wurtzite Al0.67Sc0.33N(0001) film sandwiched between two Pt(111) electrodes under short-circuit boundary conditions, 8 cation planes thick, ordered alloy with zigzag chains of the rarer cation, fcc Pt strained to fit the film, abrupt single-domain model, polarized from bottom to top, with one N vacancy in the layer of cation plane 6 from the bottom, one per 55 Å², neutral cell, planes counted from the interface that the polarization points away from
functional: r²SCAN+rVV10
remark: not checked against measurements
local band energy relative to E_F in cation plane 7, with the defect minus without: -0.46 eV
local band energy relative to E_F in cation plane 8, with the defect minus without: -0.21 eV